First-principles data

Compound, Symmetry, System, Method, Remark, ΔE_f [eV]
monoclinic ZrTa5Mo6, #12, "neutral Ta-site vacancy (site 3 of 3), 24-atom supercell, elemental reference states", HSE06, doubtful: it includes the strain energy of another functional's geometry, 5.3
trigonal Cd3Hg2ZnS6, #156, "neutral Cd-site vacancy (site 2 of 3), 48-atom supercell, elemental reference states", AM05, doubtful: it includes the strain energy of another functional's geometry, 3.6
Ta2W3S9Se, R3m, "neutral W vacancy (site 3 of 3), 45-atom cell, from the pure elements", PET-OMat-S (machine-learned potential), doubtful: it includes the strain energy of another functional's geometry, 5.4
rhombohedral Nb3C2, #167, "neutral Nb self-interstitial, 40-atom supercell, C-rich conditions", r²SCAN+SOC, doubtful: it includes the strain energy of another functional's geometry, 7.2
trigonal TaWS2Se2, #156, "neutral S-on-W antisite defect, 24-atom supercell, elemental reference states", LDA, -, 5.1
trigonal ZrTa3Al2C2, #156, "neutral Al self-interstitial, 32-atom supercell, elemental reference states", mBEEF, doubtful: it includes the strain energy of another functional's geometry, 1.3
SnSi15, P3m1, "neutral Si vacancy (site 5 of 15), 64-atom cell, Si-rich", HSE06, doubtful: it includes the strain energy of another functional's geometry, 3.0
trigonal Zr2Sn2PtS10, #156, "neutral S-site vacancy (site 7 of 10), 45-atom supercell, elemental reference states", LDA, doubtful: it includes the strain energy of another functional's geometry, 1.7
orthorhombic CoNi3Ge2Si2, #38, "neutral Si-site vacancy (10-fold site), 32-atom supercell, elemental reference states", r2SCAN, -, 2.1
tetragonal MgTiGa2, #123, "neutral Ti-site vacancy, 32-atom supercell, elemental reference states", r²SCAN-L, doubtful: it includes the strain energy of another functional's geometry, 1.1
tetragonal Ba2RuN2, #139, "neutral N-site vacancy, 25-atom supercell, elemental reference states", PBEsol, -, 2.7
monoclinic MgCdZn3O5, #8, "neutral Mg self-interstitial, 30-atom supercell, elemental reference states", r2SCAN, -, 0.4
Na2Ga2GeS6, Fdd2, "neutral S vacancy (site 3 of 3), 44-atom cell, from the pure elements", MACE-MPA-0+D3(BJ) (machine-learned potential), -, 1.9
tetragonal Sr2Cu4Ga3Sn, #115, "neutral Cu-site vacancy (site 3 of 3), 30-atom supercell, elemental reference states", SOGGA, doubtful: it includes the strain energy of another functional's geometry, 0.6
cubic V6PtIn, #200, "neutral In-site vacancy, 32-atom supercell, elemental reference states", HSE06, doubtful: it includes the strain energy of another functional's geometry, 3.3
orthorhombic ZrAgZnSn, #47, "neutral Zr-site vacancy, 32-atom supercell, elemental reference states", r²SCAN+rVV10, -, 2.5
orthorhombic Al2AsSb, #26, "neutral As-site vacancy, 64-atom supercell, elemental reference states", HSE06, doubtful: it includes the strain energy of another functional's geometry, 4.5
triclinic SrPt5Sb, #2, "neutral Sb-on-Pt antisite defect (site 2 of 5), 42-atom supercell, elemental reference states", r²SCAN+SOC, doubtful: it includes the strain energy of another functional's geometry, 0.8
Zr2TiMo3N6, P312, "neutral Zr vacancy (site 2 of 2), 36-atom cell, from the pure elements", PBEsol, -, 3.3
tetragonal BaCuN, #131, "neutral Cu-site vacancy, 24-atom supercell, elemental reference states", r2SCAN, -, 1.1
Pt5Ag3, Cmmm, "neutral Pt-on-Ag antisite (next to 4 Ag and 8 Pt), 32-atom cell, Pt-rich", r2SCAN, -, 0.0
tetragonal Ir2RhCo4Ni, #123, "neutral Ir-site vacancy (next to 8 Co and 4 Rh), 32-atom supercell, elemental reference states", r2SCAN, doubtful, 1.4
tetragonal LaGa3Al, #107, "neutral Al self-interstitial, 25-atom supercell, elemental reference states", HSE06, doubtful: it includes the strain energy of another functional's geometry, 3.2
tetragonal NaLiPo, #129, "neutral Na-site vacancy, 24-atom supercell, elemental reference states", r2SCAN, -, 2.4
Ti5NbAl2C4, P3m1, "neutral C vacancy (site 4 of 4), 48-atom cell, from the pure elements", PBEsol, -, 2.4
rhombohedral KCdN3O6, #146, "neutral O self-interstitial, 33-atom supercell, elemental reference states", r²SCAN+D3(BJ), -, -0.2
tetragonal La2AgCu3As4, #115, "neutral O interstitial, 30-atom supercell, elemental reference states", MACE-MPA-0 (machine-learned potential), doubtful, -2.1
trigonal BaSrAl4O8, #162, "neutral O-site vacancy (4-fold site), 42-atom supercell, elemental reference states", MACE-MPA-0 (machine-learned potential), -, 6.7
tetragonal Sc2InS4, #141, "neutral In-site vacancy, 28-atom supercell, elemental reference states", mBEEF, doubtful: it includes the strain energy of another functional's geometry, -1.1
cubic Nb6PdGa, #200, "neutral Nb-on-Ga antisite defect, 32-atom supercell, elemental reference states", MACE-MPA-0 (machine-learned potential), -, 0.8
rhombohedral K3Ir2O6, #148, "neutral Ir-site vacancy (site 2 of 3), 44-atom supercell, elemental reference states", rSCAN, doubtful: it includes the strain energy of another functional's geometry, 2.3
tetragonal PdCu2In, #123, "neutral Cu-site vacancy, 32-atom supercell, elemental reference states", r²SCAN+D3(BJ)-ATM, -, 0.5